vdW-DF2 run on Ti₃TaC (C2/m, no. 12) finished: density of states within about 0.4 eV of the Fermi level = 1.024 states/eV per atom
TM run on Hf2Ta2V3C7 (R-3m), Zr substituting for Hf, 16.7% Zr finished: density of states within about 0.4 eV of the Fermi level = 0.421 states/eV per atom
r2SCAN+SOC run on Nb₆Mo₅Ge (C2/m, no. 12), V_Nb× defect (next to 1 Ge, 7 Mo and 6 Nb), 24-atom host supercell finished: density of states within about 0.4 eV of the Fermi level = 0.724 states/eV per atom
HSE06 run on LaScNiP₂ (P6₃mc, no. 186), V_Ni× defect, 30-atom host supercell (remark: doubtful: the average over energy may be far from the value at the Fermi level itself, and can even change the other way) finished: density of states within about 0.4 eV of the Fermi level = 0.119 states/eV per atom
rev-vdW-DF2 run on CdSnSeTe (R3m, no. 160), Te_Se× defect, 28-atom host supercell finished: density of states within about 0.4 eV of the Fermi level = 0.190 states/eV per atom
r2SCAN+D3(BJ)-ATM run on Sr₂Pd₄P₃ (I4̄m2, no. 119), Cl_P defect (4-fold site), on 1 of 15 sublattice sites finished: density of states within about 0.4 eV of the Fermi level = 0.362 states/eV per atom
r2SCAN run on Zr₆NbMoC₈ (C2/m, no. 12), V_Zr× defect (site 2 of 3), 48-atom host supercell finished: density of states within about 0.4 eV of the Fermi level = 0.289 states/eV per atom
r2SCAN run on ScAg₅ (P4/mmm, no. 123), Au_Ag defect (next to 10 Ag), on 1 of 20 sublattice sites finished: density of states within about 0.4 eV of the Fermi level = 0.413 states/eV per atom
PBEsol run on YZnGa₂ (P4/mmm, no. 123), V_Zn× defect, 32-atom host supercell finished: density of states within about 0.4 eV of the Fermi level = 0.389 states/eV per atom
PBEsol run on Ti₆PdSb (Pm3̄, no. 200) finished: density of states within about 0.4 eV of the Fermi level = 1.141 states/eV per atom, shear modulus (Hill average) = 64.48 GPa, Young's modulus (Hill average) = 167.3 GPa, elastic constant C11 = 237.2 GPa, elastic constant C12 = 87.99 GPa, elastic constant C44 = 58.50 GPa
OFR2 run on Nb₆MoRu (I4/mmm, no. 139), Ir_Ru defect, on 1 of 4 sublattice sites finished: density of states within about 0.4 eV of the Fermi level = 0.720 states/eV per atom
HISS run on cobalt monosilicide (CoSi) (P2₁/c, no. 14) finished: density of states within about 0.4 eV of the Fermi level = 0.099 states/eV per atom
r2SCAN run on Ni6Cu5Al (Immm) finished: density of states within about 0.4 eV of the Fermi level = 0.992 states/eV per atom
r2SCAN run on Mn2Au4Pd3 (C2/m) (remark: not the ground state) finished: density of states within about 0.4 eV of the Fermi level = 0.370 states/eV per atom, spin polarisation near the Fermi level = -20.50 %, largest spin moment on one atom = 4.348 μB
TM run on MnP-type palladium monosilicide (Pnma, no. 62), Mg_Pd defect, on 1 of 16 sublattice sites finished: density of states within about 0.4 eV of the Fermi level = 0.307 states/eV per atom
HSE06 run on CoPt₃ (I4/mmm, no. 139) finished: density of states within about 0.4 eV of the Fermi level = 0.643 states/eV per atom, spin polarisation near the Fermi level = -42.83 %, largest spin moment on one atom = 2.457 μB [observed: CoPt3 (L1_2 ordered, Pm-3m): ordered moment = 1.64 μB (for Co, bulk, chemically ordered, polarized neutron scattering)]